Cd3MgO6Zn2 in Pm, neutral oxygen vacancy (site 3 of 6), 24-atom cell by HSE -> calculated largest eigenvalue gap in the neighborhood of the Fermi level 1.729 eV, calculated electronic gap between occupied and empty levels 1.729 eV